Computed values

compound, space group, case, method, remark, result
"Pt(111), with a quarter layer of O in fcc hollows (2×2)", -, "etch step *Pt + *OH + HBr(g) → *Pt-Br + H2O(g) (HBr turning OH into H2O; once the site has reacted with 1 HBr), 1.07 nm² surface cell", r²SCAN+rVV10, its electronic state is in doubt, ZPE contribution to the adsorption energy of the unreacted adsorbed state 0.04 eV; ΔZPE of reaction (separated reactants → separated products) 0.06 eV
protonolysis reaction Ni(CH3O)Cl(g) + CH3OH(g) → Ni(CH3O)2(g) + HCl(g), -, -, collision-limit rate theory on ωB97M-V//ωB97X-D3(BJ), "this method missed its lab check on rates; no saddle was found, and the real rate may be far lower", upper bound on log10(k∞/cm³ molecule⁻¹ s⁻¹) at 100 °C -20.9; upper bound on log10(k∞/cm³ molecule⁻¹ s⁻¹) at 200 °C -18.7; upper bound on log10(k∞/cm³ molecule⁻¹ s⁻¹) at 300 °C -17.3; upper bound on log10(k∞/cm³ molecule⁻¹ s⁻¹) at 400 °C -16.3
tantalum ad-atom on a single freestanding sheet of 2H-phase WS2, -, -, HSE06 hybrid DFT, -, maximum stable defect charge q_max 1 e; minimum stable defect charge q_min -1 e
the gas-phase oxidative addition Rh(EtCp) + HBr → RhH(EtCp)Br, -, -, ωB97M-V//ωB97X-D3(BJ), this method missed its lab check on transition metals' reaction enthalpies, ΔH_rxn at 298 K -209.2 kJ mol⁻¹; reaction free energy ΔG at 100 °C and 1 bar -148.1 kJ mol⁻¹; reaction free energy ΔG at 200 °C and 1 bar -131.2 kJ mol⁻¹; reaction free energy ΔG at 300 °C and 1 bar -114.3 kJ mol⁻¹; reaction free energy ΔG at 400 °C and 1 bar -97.5 kJ mol⁻¹
reaction Ru(hfac)2(CO)2* → Ru(CF3C(O)CC(CF3)O)(hfac)(CO)2* + H* on Ru(0001) precovered with 15.7 Zn per nm², -, "1.59 nm² cell, hfac: hexafluoroacetylacetonate", harmonic transition-state theory on r²SCAN+rVV10//rev-vdW-DF2, "the same calculation in rev-vdW-DF2 missed its lab check on clean surfaces' barriers; the barrier may be too high, as the path starts above the reactants' lowest state; may be too fast, as any rise to the separated fragments isn't counted", "200 °C forward rate constant, log10(k/s⁻¹) -8.8; 300 °C forward rate constant, log10(k/s⁻¹) -5.1; 400 °C forward rate constant, log10(k/s⁻¹) -2.4; log10 γ at 300 °C, γ = reaction probability per gas-surface collision -18.4"
"AlEt3 adsorbed on Ge(100)-(2×1), with one OH and one H on each dimer, and every OH on the same side of the row", -, "intact molecule, surface coverage 0.78 nm^-2", ωB97M-V//r²SCAN+rVV10, "not checked against measurements; counts from the monomer, though the vapour can be largely dimers; at best metastable, as a reacted form is lower in r2SCAN+rVV10", adsorption energy E_ads (negative = exothermic) -1.73 eV
adsorbate-free (100) surface of Si0.5Ge0.5 with p(2×2)-ordered tilted dimers, -, "surface Si atom (bonded to Si and 2 Ge, and to F of the adsorbate; 0.4 Å below the adsorbate-free surface's top heavy atom) beside reacted SF6 (split into F3S (on Ge), F (on Ge) and 2 × F (on Si)), areal coverage of 0.82 per square nanometer", r²SCAN ΔSCF on r²SCAN+rVV10 geometries, "its lab check passed, but had no case like this; one random arrangement of the alloy; other products may be lower", "Si 2p3/2 BE (vs. E_vac of the adsorbate-free surface, one-point calibration to experiment) 105.38 eV; ΔEB(Si 2p3/2) relative to the substrate line 1.17 eV; initial-state contribution to the Si 2p3/2 core-level shift relative to the substrate peak 0.77 eV; core-hole screening contribution to the Si 2p3/2 BE shift relative to the substrate signal 0.40 eV"
tetragonal PTO, -, Mn_Ti center, r²SCAN with HSE06 band edges, this method missed its lab check on levels, "no-phonon line energy for electron trapping by the defect in charge state 0 1.63 eV; relaxation energy E_rel (electron capture, initial charge 0) 1.19 eV; classical NMP barrier (e⁻ capture, initial charge state 0) 0.04 eV"
3R-MoS2, R3m, Pd on Mo's site, DD-RSH-CAM, a charge may not be stable; a lower state may be missing, lowest stable charge state q -2 e
CH3CH(CH3)CH3 adsorbed on Al/Cu-terminated η2-CuAl(001) (axes b < c < a), -, -, r²SCAN+rVV10//rev-vdW-DF2, the same calculation in rev-vdW-DF2 missed its lab check, E_ads (negative if bound) -0.41 eV; formation energy referenced to gas-phase CH4 and H2 1.74 eV
clean (110) surface of molybdenum, -, "O atom (bonded to N, and to Mo of the surface) of intact adsorbed Co(CO)3(NO), areal coverage of 0.89 per square nanometer", RPBE ΔSCF on r²SCAN+rVV10 geometries, "its lab check passed, but had no case like this", BE(O 1s) relative to the Fermi edge with single-line experimental calibration 530.61 eV
P diffusion in Rh (bulk), -, -, RPBE, the same calculation in r2SCAN missed its lab check, "activation energy of diffusion, Ea, with any defect formation energy included 1.89 eV"
zinc-blende gallium(III) arsenide, -, "Se_As–v_As center, μ_tot(q = +2) = 0 μB, μ_tot(q = +1) = 1 μB", r²SCAN + one-dimensional multiphonon theory with HSE06 coupling, "one charge is never the lowest (negative U); the pair isn't bound at some charges; the carrier changes its orbital on the way; one vibration describes it poorly; from an extrapolated curve; other routes probably dominate; such values missed their lab check badly, and real capture can be far faster", σn(T = 300 K) for direct multiphonon capture of an electron at a defect of charge +2 8.2e-15 cm²
diffusion of the pair of substitutional Si and a vacancy on Ta sites along the (11-21) twin boundary in WC-type TaN, -, -, RPBE, not checked against measurements, migration barrier along [1-100] 2.78 eV; migration barrier along [11-2-6] 2.78 eV
Zn2SnO4 (P4122) with 6.25% Al substitution for Zn (1.5×10²¹ cm⁻³), -, "neutral periodic dopants (6 O neighbours), undoped r2SCAN lattice, 2 site symmetry", r2SCAN meta-GGA, not checked against measurements, SOC correction to EF − EC in a rigid-band model of the pristine host at equal electron density 0.000 eV
PH3 adsorbate on the clean (0001) surface of rhenium, -, "intact molecule, surface coverage 0.95 nm^-2", RPBE, "at best metastable, as a reacted form is lower in r2SCAN+rVV10", "shortest interfacial P-Re bond, adsorbate P to substrate Re 2.42 angstrom"
hafnium diboride, P6/mmm, "silicon impurity atoms dissolved, chemical potentials bounded by the elemental phases or spontaneous vacancy formation, competing compounds not considered", PBEsol on r²SCAN geometries, the same calculation in r2SCAN missed its lab check; may not be converged with the cell's size; this route is in doubt, "equilibrium activation energy for diffusion by the Hf vacancy mechanism, relative to its most stable site (Hf-rich limit) 14.12 eV; equilibrium Ea for Hf-vacancy-assisted diffusion from the ground-state site, B-rich 6.03 eV"
alpha-aluminum oxide, R-3c, "Zn_Al–Zr_Al center, lowest-energy configuration for each charge state", HSE06 hybrid DFT, the supercell may bias an open shell's anisotropy; not checked against measurements, "strain derivative of the defect formation energy, dE_f/dε, for biaxial tension in the (001) plane, q = +1, EF at the VBM -363 meV/%; strain sensitivity of the defect formation energy under [100] uniaxial tensile stress, signed minimum over orientations (q = +1, Fermi level at VBM) -144 meV/%; maximum strain derivative of the defect formation energy over orientations, uniaxial tension along [100], charge state +1, Fermi level at the VBM -118 meV/%"
amorphous ternary oxide containing gallium and zinc in a mole ratio of 2 to 1, -, "Ga atom (with a share of the trapped electrons; neighbours O at 1.84, 1.91 and 1.95 Å; nearest metal Ga at 2.52 Å; 1.59 Å from the defect) at an O vacancy (charge 0; the missing O was bonded to 2 Ga and 1 Zn; nearest metals Ga at 1.5 Å, Ga at 1.6 Å, Zn at 2.4 Å, Zn at 3.1 Å and Ga at 3.2 Å)", LAK ΔSCF on r²SCAN geometries, not checked against measurements; a learned potential made the glass, Ga 2p binding energy relative to the average for gallium in the defect-free film -0.53 eV
unpassivated (0001) face of hexagonal La2O3, -, "ordered monolayer of the amine C12H27N (R-NH2 → RNH2*, R = dodecyl), 2-molecule cell, 2.99 molecules/nm²", r²SCAN+rVV10 on rev-vdW-DF2 geometries, this kind of calculation missed its lab check; such changes were mostly too negative, "work function shift ΔΦ on coating (vacuum-level step, excluding band bending) -1.12 eV"
aluminum cluster (n = 3) on a bare GaN(10-10) substrate, -, "most stable structure located, not reacted with the substrate", DFT (PBEsol), the same calculation in r2SCAN+rVV10 missed its lab check; the intact adatom is only metastable, cluster binding energy per atom vs. separated adatoms on the surface (positive = bound) 0.52 eV; detachment energy of one atom to an isolated adatom 0.75 eV
a-GeS2, -, "one HCl molecule, at the migration bottleneck of one glass model, centred 2.34 Å from the nearest atom before gas insertion, tightest contact 2.69 Å from guest H to host S", r²SCAN+rVV10, "not checked against measurements; a learned potential made the glass; for the intact gas, which may also react with the glass; the top is approximate, as no saddle converged", "permeation barrier (highest point on the lowest-barrier path through the glass, relative to the free gas) 0.40 eV; activation energy for diffusion, from the most stable site to the top of the easiest path through the glass 0.85 eV; zero-point energy correction to the permeation barrier 0.04 eV"
(101)-oriented alpha-cristobalite SiO2 with 4.9 Q3 Si-OH surface sites per nm², -, "band of the Si-O stretch of O bonded to La and Si (the lower in wavenumber of 2 such; one mode per cell) at the reacting site before the step La-O-H* + HfCl4 → La-O-HfCl3* + HCl (earlier: LaCp3 binds at O-H and loses Cp as CpH, then H2O replaces the grafted group's Cp with OH, releasing CpH (twice)), cell area 1.6 nm²", DFT (PBEsol), "not checked against measurements; other bonds also changed, which the equation doesn't show; rough, from few k-points", in-plane IR intensity per cell (x + y) 490 km/mol
β-Si3N4 (10-10) with surface densities of 4.5 nm⁻² for NH2 and 4.5 nm⁻² for NH, -, "surface Si atom (bonded to 3 N, and to O of the adsorbate; 1.8 Å below the adsorbate-free surface's top heavy atom) beside reacted O3 (split into H2NO (with NH2 from the slab, with no bond to the surface) and O2 (on Si)), areal coverage of 0.76 per square nanometer", r²SCAN ΔSCF on r²SCAN+rVV10 geometries, "its lab check passed, but had no case like this; other products may be lower", "Si 2p3/2 BE (vs. E_vac of the adsorbate-free surface, one-point calibration to experiment) 105.85 eV; ΔEB(Si 2p3/2) relative to the substrate line 0.28 eV; initial-state contribution to the Si 2p3/2 core-level shift relative to the substrate peak 0.26 eV; core-hole screening contribution to the Si 2p3/2 BE shift relative to the substrate signal 0.02 eV"